Calculated properties

[harmonic transition-state theory on RPBE//rev-vdW-DF2] reaction Al(CH3CH(CH2)CH3)(acac)* → Al(acac)* + CH3CH(CH2)CH3* on Al-terminated RuAl(100), acac: acetylacetonate: 200 °C forward rate constant, log10(k/s⁻¹) = 0.5, 300 °C forward rate constant, log10(k/s⁻¹) = 2.6, 400 °C forward rate constant, log10(k/s⁻¹) = 4.1, log10 of the reverse rate constant in s⁻¹ at 300 °C, per site at unit coverages = 7.6
[DFT (r2SCAN)] Zr5AlSb3 (P6_3/mcm), geometry optimized at the r²SCAN level: average Fermi velocity = 3.37 ×10⁵ m/s
[rev-vdW-DF2] ZnEt2 adsorbed on bare β-Mo2N(001), coverage 0.69 per nm², intact (remark: the same calculation in r2SCAN+rVV10 missed its lab check; the surface is metastable, as it has a lower form; at best metastable, as a reacted form is lower in r2SCAN+rVV10): E_ads (negative for stable adsorption) = -1.98 eV
[r2SCAN+rVV10] clean m-HfO2(-111), surface O atom (bonded to H and 2 Hf; 0.1 Å above the adsorbate-free surface's top heavy atom) beside reacted H2O2 (split into HO2 (on Hf) and H (on O)), areal coverage of 0.76 per square nanometer (remark: other products may be lower): O-H bond distance = 0.96 Å, smallest bond length d(O–Hf) = 2.15 Å, distance from O to its farthest bonded Hf neighbor = 2.17 Å
[r2SCAN + harmonic transition-state theory] tungsten mononitride (Pm-3m), hydrogen hopping between interstitial positions, in H2 at 1 bar, quantum tunnelling not included, treated as a dilute solid solution with no compound phases (remark: not checked against measurements): base-10 logarithm of the permeability in atoms per meter per second at 100 °C = -6.2, base-10 logarithm of the permeability in atoms per meter per second at 400 °C = 5.3, base-10 logarithm of the permeability in atoms per meter per second at 800 °C = 10.7
[HSE06 on r2SCAN geometries] InGaZnO4 (amorphous), O atom (bonded to 1 In, 1 Ga and 1 Zn; 2.76 Å from the defect) at an O vacancy holding two H (charge 0; as two H on metals; the missing O was bonded to 2 In and 1 Ga; nearest metals In at 2.0 Å, Ga at 2.0 Å, In at 2.9 Å, Ga at 3.6 Å and Ga at 3.9 Å) (remark: such values missed their lab check; a learned potential made the glass; includes a lasting rearrangement of the glass): electric quadrupole coupling constant C_Q of the O-17 nucleus = 5.21 MHz
[HSE06 on r2SCAN+rVV10 geometries] wurtzite-type AlN with gadolinium substituted on 33.3% of the cation sites, σ = 0, Al32Gd16N48 SQS (one configuration), lowest path found for P reversal of 48 f.u., no constraint on the path (remark: not checked against measurements): polarisation switching barrier = 18.3 meV per formula unit
[ωB97M-V//ωB97X-D3(BJ)] gas-phase electron-impact dissociative ionization e + SiH(OSiH3) → SiH⁺ + SiH3O + 2e (remark: not checked against measurements): reaction threshold energy from thermochemistry at 0 K = 13.04 eV